Simulation summary

Within DFT-r2SCAN, WSnO5 (space group No. 8) (remark: doubtful) is found to have a hole mass (harmonic mean over directions) of 5.490 m_e.
Within PET-OMAD-S (machine-learned potential), HfSiC2 (space group No. 186) is found to have a shear modulus (Hill average) of 56.20 GPa, a Young's modulus (Hill average) of 151.4 GPa, an elastic constant C11 of 270.9 GPa, an elastic constant C12 of 107.4 GPa, an elastic constant C13 of 103.0 GPa and an elastic constant C33 of 320.1 GPa.
Within PBE+U, V3CoNa2O8 (space group No. 161) is found to have a largest spin moment on one atom of 2.690 μB.
Within DFT-PBE, NiFeO2 (space group No. 12) (remark: doubtful: it includes the strain energy of another functional's geometry) is found to have a formation energy of -0.83 eV per atom.
B3 aluminium antimonide (ε_[001] = -3%, uniaxial) was studied in DFT-PBE, where its calculated band gap equals 0.90 eV. In the lab, unstrained AlSb (F-43m) shows a band gap of 1.62 eV (300 K).
Within DFT-PBE, B2 common salt is found to have a density of 2.264 g/cm³, a mean distance to the nearest neighbour of 3.031 Å, a lattice constant a of 3.499 Å and a shortest distance from Na to another atom of 3.031 Å. In the lab, NaCl (rock salt, Fm-3m) shows a density of 2.18 g/cm³ (298 K, approximate).
Li2ZrWO6 (space group R3) was studied in PET-OMat-S+D3(BJ) (machine-learned potential), where its volume equals 10.8 Å³ per atom.
Within DFT-PBEsol, Ni2Fe2O (space group No. 65) (+1.5% [001] uniaxial strain, lateral dimensions fixed) is found to have a mean distance to the nearest neighbour of 1.972 Å, a shortest distance from Ni to its first shell of neighbours of 1.914 Å and a longest distance from Ni to its first shell of neighbours of 1.914 Å.
Within PW91, Ni3RuSi8 (space group No. 123) (remark: doubtful: it includes the strain energy of another functional's geometry) is found to have a formation energy of -0.34 eV per atom.
Within DFT-r2SCAN, vanadium-gallium (space group No. 65) is found to have a lattice constant a of 3.237 Å, a lattice constant b of 3.993 Å, a lattice constant c of 8.420 Å, a density of 6.792 g/cm³ and a mean distance to the nearest neighbour of 2.570 Å. Measurements on V3Ga (A15 (Cr3Si type), Pm-3n) find a density of 6.6 g/cm³.
Within DFT-PBE, AgRbGeF6 (space group No. 156) (ε_[0001] = -0.8%, uniaxial) is found to have a calculated band gap of 2.94 eV.
CdHgBe2Te4 (space group P3m1) was studied in LAK, where its hole mass (harmonic mean over directions) equals 0.293 m_e.
Within DFT-r2SCAN, CdCu5O6 (space group No. 8) (remark: doubtful: it includes the strain energy of another functional's geometry) is found to have a formation energy of -0.65 eV per atom.
Pt2SnTiS8 (space group No. 12) was studied in MACE-MPA-0 (machine-learned potential), where its bulk modulus equals 42 GPa.
WMoO6 (space group P4mm) (-2.4% biaxial strain in the (001) plane, other dimensions held) was studied in DFT-PBEsol (remark: doubtful), where its shortest distance from Mo to its first shell of neighbours equals 1.710 Å.
Within DFT-PBEsol, wurtzite GaN (space group P63mc) (+3% biaxial strain in the (11-20) plane) is found to have a lattice constant a of 3.242 Å, a lattice constant c of 5.341 Å, a density of 5.860 g/cm³, a mean distance to the nearest neighbour of 1.964 Å, a shortest distance from Ga to its first shell of neighbours of 1.964 Å and a longest distance from Ga to its first shell of neighbours of 1.995 Å. Experimentally, unstrained GaN (P63mc) has a density of 6.1 g/cm³ (298 K). Experimentally, unstrained GaN (hexagonal, P63mc) has a = 3.18, c = 5.17 Å (300 K).
Within DFT (LDA), AlTiI6 (space group No. 146) (lattice parameters set to TiCrI6 values) is found to have a largest spin moment on one atom of 0.911 μB.
Within DFT-PBE, CdHgO2 (space group P4/mmm) (+0.75% uniaxial strain along [100]) is found to have a calculated band gap of 0.00 eV.
ordered Ge0.5Si0.5O2 (space group No. 65) was studied in DFT-PBE, where its lowest optical phonon at the zone centre (negative if imaginary) equals 180.2 cm⁻¹.
Within PBE0, CrAgP2Se6 (space group No. 5) is found to have a magnetic moment of 0.30 μB per atom.
Within DFT-r2SCAN, PbRb2ClF6 (space group No. 225) (lattice parameters set to Cs2PbClF6 values) is found to have a density of states within about 0.2 eV of the Fermi level of 0.946 states/eV per atom.
Within DFT (LDA), Ag3Ta (space group No. 221) (lattice parameters set to TaRu3 values) is found to have a density of states within about 0.2 eV of the Fermi level of 1.547 states/eV per atom and a mean Fermi velocity of 2.217 10⁵ m/s.
Ti2LaKO6 (space group No. 38) was studied in DFT-PBEsol (remark: doubtful: it includes the strain energy of another functional's geometry), where its formation energy equals -3.18 eV per atom.
FeTa2Mn (space group No. 123) was studied in SevenNet-l3i5 (machine-learned potential), where its lowest optical phonon at the zone centre (negative if imaginary) equals 71.45 cm⁻¹.